{"compound": "amorphous indium-gallium oxide (3:1 In:Ga)", "system": "H atom (of a hydroxyl; nearest O at 0.987 and 1.84 Å; its O has In at 2.12 Å (which has 5 O), In at 2.28 Å (6 O), In at 2.30 Å (6 O)) at interstitial H (charge +1; as a hydroxyl; nearest metals In at 2.4 Å, Ga at 2.7 Å, In at 2.7 Å, In at 2.8 Å and In at 2.9 Å)", "method": "HSE06 on r2SCAN geometries", "remark": "such values missed their lab check, which had only other elements; a learned potential made the glass", "²H quadrupole coupling C_Q (eQV_zz/h) [MHz]": 0.232, "asymmetry parameter η of the electric field gradient tensor": 0.04}
{"compound": "gas-phase dissociative ionization e⁻ + AlCl2(dmae) → AlCl2 + dmae⁺ (rearranged) + 2 e⁻", "system": "dmae: 2-dimethylaminoethoxo", "method": "r2SCAN-D4//ωB97X-D3(BJ)", "remark": "not checked against measurements", "thermochemical threshold Eth(0 K) [eV]": 10.89}
{"compound": "amorphous SiO2 with 4.1 OH/nm²", "system": "reaction O-H* + WF6 → O-WF5* + HF at a full inhibitor layer of (dimethylamino)trimethylsilane (bound by SiMe3(NMe2) + H* → SiC3H9* + C2H7N; 2.8 per nm²), 1.45 nm² of surface per supercell", "method": "r2SCAN+rVV10", "remark": "one patch of a glass that a learned potential made; the slab has a lower form", "TS bond length of the reacting H–F pair [Å]": 1.08, "TS bond length of the reacting W–O pair [Å]": 2.03, "TS bond length of the reacting O–H pair [Å]": 1.28, "TS bond length of the reacting W–F pair [Å]": 2.22}
{"compound": "gas-phase dissociative electron attachment e⁻ + Co(C2Me2)(CO)(NO) → Co(C2Me2)(NO)⁻ + CO", "system": "C2Me2: 2-butyne", "method": "PBE0-D3(BJ)//ωB97X-D3(BJ)", "remark": "not checked against measurements", "thermochemical threshold Eth(0 K) [eV]": 0.41}
{"compound": "gas-phase reaction e + AcOH → CH2C(O)OH + H⁺ + 2e", "system": "parent molecule: acetic acid", "method": "r2SCAN-D4//ωB97X-D3(BJ)", "thermochemical threshold Eth(0 K) [eV]": 17.57}
{"compound": "amorphous Al2O3 with 7.2 OH/nm²", "system": "reaction O-H* + Hf(OtBu)4 → O-Hf(OtBu)3* + tBuOH (Hf(OtBu)4 = tetrakis(tert-butoxo)hafnium), 2.22 nm² of surface per supercell", "method": "HSE06-D3(BJ)//r2SCAN+rVV10", "remark": "not checked against measurements; one patch of a glass that a learned potential made; other bonds change too; the slab has a lower form", "ΔEr for forming the adsorbed products from the non-interacting reactants [eV]": -2.22, "energy of the separated products relative to the separated reactants [eV]": -1.60, "desorption energy of the gaseous by-product [eV]": 0.62}
{"compound": "one Zr atom on free-standing monolayer 1T-PtSe2 with one Se vacancy in the upper face", "method": "RPBE on r2SCAN+rVV10 geometries", "remark": "not checked against measurements; may not be converged; assumes that the spin changes freely; leaving the opening costs more", "crossing barrier from the upper face to the lower face, with the landed adatom as initial state [eV]": 2.91, "bottom-to-top penetration barrier (Eb) from the as-landed adsorbed state [eV]": 0.14}
{"compound": "otherwise H-covered Si(001) with a (2×1) reconstruction", "system": "reaction GeH4(g) → GeH3* + H* (dissociative adsorption) at the two atoms of one dimer (bare Si and bare Si), slab model with a 2.36 nm² lateral cell", "method": "r2SCAN+rVV10", "transition-state interatomic distance of the Ge–Si bond made in the reaction [Å]": 3.00, "transition-state interatomic distance of the H–Si bond made in the reaction [Å]": 1.60, "TS bond length of the Ge–H bond that is cleaved [Å]": 1.80, "lower bound on the size of the imaginary frequency along the reaction coordinate at the TS [1/cm]": 225}
{"compound": "Ru(C6H6)(chd) adsorbed on Ru(0001) precovered with 10.1 H per nm²", "system": "1.59 nm² cell, chd: 1,3-cyclohexadiene", "method": "RPBE//rev-vdW-DF2", "remark": "the same calculation in rev-vdW-DF2 missed its lab check on clean surfaces; the search may have missed a lower arrangement of the layer", "adsorption energy ΔE_ads (exothermic negative) [eV]": 0.57, "shift in adsorption energy vs. the clean surface (positive if weaker) [eV]": 0.37}
{"compound": "amorphous indium-zinc oxide (1:5 In:Zn)", "system": "In atom (bonded to 5 O; 3.38 Å from the defect) at interstitial H (charge -1; as H on metal; nearest metals Zn at 1.6 Å, Zn at 1.7 Å, Zn at 2.4 Å, Zn at 2.6 Å and Zn at 3.1 Å)", "method": "HSE06 on r2SCAN geometries", "remark": "such values missed their lab check, which had only other elements; a learned potential made the glass; usually not the lowest form at this charge", "indium-115 quadrupolar coupling C_Q [MHz]": -316}
{"compound": "unsupported 5-cation-layer Hf0.5Zr0.5O2 (111) slab cleaved from the monoclinic P21/c phase", "system": "Hf/Zr/Hf/Zr plane sequence, 2 substitutional NH on O sites per side per 49 Å² cell", "method": "LDA on r2SCAN+rVV10 geometries", "remark": "not checked against measurements", "surface energy γ (mean of both faces, relative to the crystal and free NH3 and H2O at 0 K) [J m-2]": 2.14, "relative energy (references: monoclinic P21/c bulk, free NH3 and free H2O, 0 K) [meV per cation]": 655.6, "energy per O-to-NH exchange on the clean film by reaction with NH3 and loss of H2O (products minus reactants) [eV]": 0.865}
{"compound": "hydrogen interstitial near the heterointerface of an amorphous Al2O3 film on amorphous InGaZnO4", "system": "d = 4.5 Å from interface 1 into a-InGaZnO4, bonding: 1 O (q = +1), 1 Ga (q = -1)", "method": "TASK", "remark": "one site in one model; shallow levels aren't counted; its depth differs with its charge", "stable charge state at the VBM of amorphous InGaZnO4 [e]": 1, "q at EF = E_CBM of amorphous InGaZnO4 [e]": -1}
{"compound": "Br-loss channel forming WBr2⁻ in DEA to gaseous WBr3", "method": "PBE0-D3(BJ)//ωB97X-D3(BJ)", "remark": "not checked against measurements; a ground state's spin is unsure", "thermochemical threshold Eth(0 K) [eV]": 1.76}
{"compound": "NH2/NH-terminated amorphous Si3N4 (4.3 NH2/nm², 4.3 NH/nm²)", "system": "reaction Ru(tmm)(CO)3 → Ru(tmm)(CO)2* + CO (Ru(tmm)(CO)3 = tricarbonyl(trimethylenemethane)ruthenium) at a full inhibitor layer of hexafluoroacetylacetone (enol) (bound by Hhfac + NH2* → C5HO2F6* + NH3; 1.7 per nm²), 1.16 nm² of surface per supercell", "method": "r2SCAN+rVV10", "remark": "not checked against measurements; its edge-sharing tetrahedra may be unusually reactive; one patch of a glass that a learned potential made; the slab has a lower form", "ΔEr for forming the adsorbed products from the non-interacting reactants [eV]": 1.60, "energy of the separated products relative to the separated reactants [eV]": 1.30}
{"compound": "zincblende silicon carbide", "system": "silicon-site cadmium, charge state +1, 3 unpaired electrons, free-carrier scattering neglected", "method": "r2SCAN + T-matrix and Boltzmann transport", "remark": "this method missed its lab check on dopants that give free carriers; the defect's scattering is probably a little low; leaves out scattering by the defect's spin or reorientation; may not be converged in the phonon mesh", "threshold defect concentration (10% decrease in lattice thermal conductivity κ_lat, 300 K) [per cm³]": 2.1e+18, "threshold defect concentration (50% decrease in lattice thermal conductivity κ_lat, 300 K) [per cm³]": 5.2e+19}
{"compound": "gaseous HfF4(OMe2)", "system": "name: (dimethyl ether)tetrafluorohafnium", "method": "r2SCAN-D4//ωB97X-D3(BJ)", "remark": "not checked against measurements", "first vertical ionization energy [eV]": 11.19, "adiabatic ionisation energy (cation relaxes to weakly associated fragments) [eV]": 10.08}
{"compound": "Zr2Al2O7 (amorphous)", "system": "reaction Zr-O + H2O → Zr-OH + H-O of one molecule with one Zr-O bond, one representative bond, d(Zr–O) = 2.06 Å, forming ∠Zr–O–Zr = 111° and 121°, attacked Zr bound to 8 O, leaving O to 3 Zr", "method": "transition-state theory on r2SCAN+rVV10", "remark": "not checked against measurements; a learned potential made the glass; other bonds change too; may be several orders of magnitude too high; the search is unsure in glasses with a metal; the highest of 2 saddles; rough, as the saddle's unstable mode wasn't resolved; the attacked bond doesn't fully break; a higher saddle may lie on the way; no tunnelling or back reaction", "lg r at 25 °C (reaction frequency r per bond in s⁻¹, gas uptake equilibrated at 1 bar)": -28.9}
{"compound": "additional O atom in a-Ta2N", "system": "single supercell, highest TS on the easiest percolation path, d(Ta) = 1.98, 1.99, 2.20 Å, w/o ZPE", "method": "PBEsol on rescaled r2SCAN geometries", "remark": "not checked against measurements; the glass itself settled at a site, which makes this unsure; for H in metallic glasses such barriers are mostly above the measured ones; a learned potential made the glass", "Ea for diffusion [eV]": 1.86}
{"compound": "gaseous RhCp(NMe3)", "system": "name: (cyclopentadienyl)(trimethylamine)rhodium", "method": "ωB97M-V without VV10//ωB97X-D3(BJ)", "μ_tot [D]": 4.62}
{"compound": "monoclinic β-Ga2O3 (C2/m) with 4.17% of the Ga atoms replaced by Nb (1.6×10²¹ cm⁻³)", "system": "neutral dopant in a periodic supercell, site coordinated by 6 O, undoped r2SCAN lattice parameters, Cs site symmetry, without SOC", "method": "HSE06 on r2SCAN geometries", "remark": "this method missed its lab check; dopant states pin the Fermi level, so the carrier count is an estimate", "computed dopant-induced band-gap change ΔEg between host-derived band edges [eV]": 0.161}
{"compound": "the reaction Rh(CH3CH(CH2)CH3)F5* + H* → RhF5* + CH3CH(CH3)CH3* on Al/Rh-terminated RhAl(110)", "method": "harmonic transition-state theory on RPBE//rev-vdW-DF2", "remark": "only an estimate, as no saddle converged; a reactant or product has no intact minimum", "log10 of the site-normalized backward rate constant in s⁻¹ at unit coverages, 300 °C": -15.8}
{"compound": "Sm-for-Hf substitution at the (010)-plane 180° ferroelectric domain wall in o-phase (Pca2_1) Hf0.5Zr0.5O2", "system": "X2^- mode changes sign across the DW, polar layers unshifted (locally Pbca), [001] layered cation ordering, q = -1, site (0, 0, 0) in the nonpolar reference cell, 1 defect/53 Å² of DW, DW motion by O shifts across the cation plane", "method": "r2SCAN+rVV10", "remark": "not checked against measurements", "DW migration barrier, defect-free, same wall area [eV]": 0.743}
{"compound": "a free-standing (10-10) film of 6 cation layers cut from wurtzite (P63mc) GaN", "system": "2×1 cell, with 5 H2O taken up on each face per 33 Å² cell", "method": "LDA on r2SCAN+rVV10 geometries", "remark": "not checked against measurements; some molecules are loosely bound and turn easily; sensitive to the arrangement of H", "absolute difference in E_vac between the top and bottom surfaces [eV]": 0.02}
{"compound": "amorphous In-Ga-Zn-O (In:Ga:Zn = 3:1:2)", "system": "O atom (neighbours Ga at 1.94 Å (which has 6 O), Zn at 1.99 Å (5 O), In at 2.05 Å (3 O), Zn at 2.33 Å (5 O); 3.69 Å from the defect) at an O vacancy (charge +1; the missing O was bonded to 1 In, 2 Ga and 1 Zn; nearest metals In at 1.8 Å, Ga at 2.1 Å, Zn at 2.1 Å, Ga at 2.2 Å and In at 3.8 Å)", "method": "r²SCAN", "remark": "a learned potential made the glass; it may ionize in a larger cell; this form is never the stable one in HSE06", "integrated s spin density within the atom's PAW sphere [electrons]": 0.003, "np↑ − np↓ within the atomic PAW sphere [electrons]": 0.033}
{"compound": "amorphous indium-gallium oxide (1:2 In:Ga)", "system": "O atom (bonded to 1 In and 3 Ga; 3.16 Å from the defect) at an O vacancy (charge 0; the missing O was bonded to 1 In and 2 Ga; nearest metals Ga at 1.6 Å, Ga at 1.7 Å, In at 2.2 Å, In at 3.3 Å and Ga at 3.5 Å)", "method": "r²SCAN", "remark": "such values missed their lab check; a learned potential made the glass", "nuclear quadrupole coupling constant C_Q of ¹⁷O [MHz]": 2.07, "asymmetry parameter η of the electric field gradient tensor": 0.58}
{"compound": "SiHF2(ads) → SiHF(ads) + F(ads) on NiSi(010) (Ni/Si termination, b < a < c)", "method": "rev-vdW-DF2", "Si-F bond length in the transition state (breaking bond) [Å]": 2.01, "modulus of the imaginary harmonic frequency of the transition structure on a rigid slab [1/cm]": 108, "net Bader charge on the adsorbate in the activated complex [e]": -0.60, "ZPVE correction to the forward barrier height [eV]": -0.04}
{"compound": "a-InGaZnO4 obtained at a quenching rate of 270 K ps⁻¹", "system": "Ga atom (neighbours O at 1.82, 1.83 and 1.86 Å; nearest metal Zn at 3.18 Å; 1.84 Å from the defect) at an O vacancy (charge +1; the missing O was bonded to 2 Ga and 1 Zn; nearest metals Ga at 1.8 Å, Ga at 2.0 Å, Zn at 2.5 Å, Zn at 3.1 Å and In at 3.3 Å)", "method": "LAK on r2SCAN geometries", "remark": "not checked against measurements; a learned potential made the glass; the isotropic part lacks core polarization; this form is never the stable one in HSE06", "⁶⁹Ga Fermi-contact hyperfine constant [MHz]": 844, "principal value of A(⁶⁹Ga) with the smallest magnitude [MHz]": 798, "⁶⁹Ga hyperfine tensor eigenvalue of second-largest magnitude [MHz]": 800, "largest-magnitude principal value of the ⁶⁹Ga hyperfine tensor [MHz]": 934}
{"compound": "gaseous GeH2(PMe3)⁻", "system": "doublet, in loosely held pieces, anion of: dihydrido(trimethylphosphine)germanium", "method": "ωB97X-D3(BJ)", "remark": "the ion is at best metastable", "Hirshfeld charge of the germanium atom [e]": -0.53, "Hirshfeld spin population ρ_spin(Ge)": 0.88}
{"compound": "H2S adsorption complex on clean Re(0001)", "system": "molecular adsorbate, areal density 0.95 nm⁻²", "method": "rev-vdW-DF2", "remark": "the same calculation in r2SCAN+rVV10 missed its lab check; at best metastable, as a reacted form is lower in r2SCAN+rVV10", "adsorbate binding energy Eb (more negative = stronger binding) [eV]": -1.08}
{"compound": "unsupported 5-cation-layer ZrO2 (111) slab cleaved from the centrosymmetric orthorhombic Pbcn phase", "system": "indexed with a = 5.0 Å, b = 5.6 Å, c = 5.2 Å, coverage of 4 H2O per 48 Å² on each surface", "method": "PBEsol on r2SCAN+rVV10 geometries", "remark": "not checked against measurements; the Pbcn crystal isn't quite a minimum", "total energy referenced to the bulk monoclinic (P21/c) crystal and isolated H2O molecules at T = 0 K [meV per cation]": 45.1}
{"compound": "amorphous indium-zinc oxide (1:3 In:Zn)", "system": "In atom (bonded to 5 O at 2.09 to 2.15 Å), no defects, quench #4", "method": "r2SCAN with semicore states", "remark": "such values missed their lab check, which had only other elements; a learned potential made the glass", "indium-115 quadrupolar coupling C_Q [MHz]": 147}
{"compound": "amorphous indium-gallium oxide (1:1 In:Ga)", "system": "In atom (bonded to 6 O; 3.98 Å from the defect) at an O vacancy holding two H (charge 0; as two H on metals; the missing O was bonded to 2 In and 1 Ga; nearest metals Ga at 1.9 Å, In at 2.1 Å, In at 2.2 Å, Ga at 3.6 Å and In at 3.7 Å)", "method": "r²SCAN", "remark": "not checked against measurements; a learned potential made the glass; with the core hole its sign may differ", "ΔEB(In 1s, initial state) with respect to the pristine-film In average [eV]": 0.62, "initial-state In 1s core-level binding energy shift relative to the same atom in the defect-free structure [eV]": 0.06}